- rhombohedral YNi2Cu in R-3m, rhombohedral: r²SCAN main component Vzz of the EFG tensor at Cu 4.58 ×10²¹ V/m², ηQ(Cu) 0.00, Cu quadrupolar coupling magnitude 24.4 MHz, highest zero-field quadrupole resonance frequency of the Cu nuclei 12.2 MHz
- monoclinic LiMnTiO4 in C2/c, monoclinic: r2SCAN+U main component Vzz of the EFG tensor at Li -0.051 ×10²¹ V/m², ηQ(Li) 0.25, Li quadrupolar coupling magnitude 0.049 MHz, highest zero-field quadrupole resonance frequency of the Li nuclei 0.025 MHz, main component Vzz of the EFG tensor at Mn 3.00 ×10²¹ V/m², ηQ(Mn) 0.61
- orthorhombic Ag4Zn8Al in Pmm2, orthorhombic: r²SCAN main component Vzz of the EFG tensor at Al 1.64 ×10²¹ V/m², ηQ(Al) 0.09, Al quadrupolar coupling magnitude 5.80 MHz, highest zero-field quadrupole resonance frequency of the Al nuclei 1.74 MHz
- orthorhombic Rb2TlMoBr6 in Pmmn, orthorhombic: r2SCAN+U+rVV10 main component Vzz of the EFG tensor at Mo -0.024 ×10²¹ V/m², ηQ(Mo) 0.70, Mo quadrupolar coupling magnitude 0.013 MHz, highest zero-field quadrupole resonance frequency of the Mo nuclei 0.004 MHz
- HgV4Te8 in F-43m: r2SCAN+rVV10 main component Vzz of the EFG tensor at Hg 0.00 ×10²¹ V/m², main component Vzz of the EFG tensor at V 0.36 ×10²¹ V/m², ηQ(V) 0.00, V quadrupolar coupling magnitude 0.450 MHz, highest zero-field quadrupole resonance frequency of the V nuclei 0.096 MHz
- tetragonal Ti4TaCo5 in P4/mmm, tetragonal: r²SCAN main component Vzz of the EFG tensor at Ta 4.84 ×10²¹ V/m², ηQ(Ta) 0.00, Ta quadrupolar coupling magnitude 371 MHz, highest zero-field quadrupole resonance frequency of the Ta nuclei 79.5 MHz
- orthorhombic Ba4BiS2 in Cmcm, orthorhombic: r2SCAN+rVV10 main component Vzz of the EFG tensor at Bi -31.1 ×10²¹ V/m², ηQ(Bi) 0.46, Bi quadrupolar coupling magnitude 317 MHz, highest zero-field quadrupole resonance frequency of the Bi nuclei 52.0 MHz, main component Vzz of the EFG tensor at S 0.92 ×10²¹ V/m², ηQ(S) 0.63
- monoclinic Na2ThPa2Te6 in C2/m, monoclinic: r2SCAN+rVV10 main component Vzz of the EFG tensor at Na -0.04 ×10²¹ V/m², ηQ(Na) 0.64, Na quadrupolar coupling magnitude 0.108 MHz, highest zero-field quadrupole resonance frequency of the Na nuclei 0.058 MHz, main component Vzz of the EFG tensor at Th -2.24 ×10²¹ V/m², ηQ(Th) 0.18
- monoclinic HgIF in P21/m, monoclinic: r2SCAN+rVV10 main component Vzz of the EFG tensor at I -49.7 ×10²¹ V/m², ηQ(I) 0.12, I quadrupolar coupling magnitude 827 MHz, highest zero-field quadrupole resonance frequency of the I nuclei 247 MHz, main component Vzz of the EFG tensor at F 6.26 ×10²¹ V/m², ηQ(F) 0.15
- orthorhombic Y3ScSe4 in Cmmm, orthorhombic: r²SCAN main component Vzz of the EFG tensor at Sc 0.04 ×10²¹ V/m², ηQ(Sc) 0.84, Sc quadrupolar coupling magnitude 0.238 MHz, highest zero-field quadrupole resonance frequency of the Sc nuclei 0.047 MHz
- orthorhombic HfZr2NiRh2Al3 in Amm2, orthorhombic: r²SCAN main component Vzz of the EFG tensor at Hf 12.4 ×10²¹ V/m², ηQ(Hf) 0.29, Hf quadrupolar coupling magnitude 1008 MHz, highest zero-field quadrupole resonance frequency of the Hf nuclei 214 MHz, main component Vzz of the EFG tensor at Zr 4.68 ×10²¹ V/m², ηQ(Zr) 0.50
- monoclinic C6H15ClN2O in P21, monoclinic: r2SCAN+rVV10 main component Vzz of the EFG tensor at O -13.3 ×10²¹ V/m², ηQ(O) 0.51, O quadrupolar coupling magnitude 8.25 MHz, highest zero-field quadrupole resonance frequency of the O nuclei 2.36 MHz, main component Vzz of the EFG tensor at Cl -3.37 ×10²¹ V/m², ηQ(Cl) 0.42
- rhombohedral La4Mg3Al in R-3m, rhombohedral: r²SCAN main component Vzz of the EFG tensor at Al -0.20 ×10²¹ V/m², ηQ(Al) 0.00, Al quadrupolar coupling magnitude 0.724 MHz, highest zero-field quadrupole resonance frequency of the Al nuclei 0.217 MHz
- orthorhombic CaZnGeO4 in Cmcm, orthorhombic: r²SCAN main component Vzz of the EFG tensor at Ca 2.37 ×10²¹ V/m², ηQ(Ca) 0.78, Ca quadrupolar coupling magnitude 2.33 MHz, highest zero-field quadrupole resonance frequency of the Ca nuclei 0.468 MHz, main component Vzz of the EFG tensor at Zn -6.68 ×10²¹ V/m², ηQ(Zn) 0.88
- trigonal RbVWO6 in P312, trigonal: r²SCAN main component Vzz of the EFG tensor at Rb -3.02 ×10²¹ V/m², ηQ(Rb) 0.00, Rb quadrupolar coupling magnitude 9.74 MHz, highest zero-field quadrupole resonance frequency of the Rb nuclei 4.87 MHz, main component Vzz of the EFG tensor at V -3.59 ×10²¹ V/m², ηQ(V) 0.00
- HfTiRh2 in P4/mmm: r²SCAN main component Vzz of the EFG tensor at Hf -13.1 ×10²¹ V/m², ηQ(Hf) 0.00, Hf quadrupolar coupling magnitude 1065 MHz, highest zero-field quadrupole resonance frequency of the Hf nuclei 228 MHz, main component Vzz of the EFG tensor at Ti 1.09 ×10²¹ V/m², ηQ(Ti) 0.00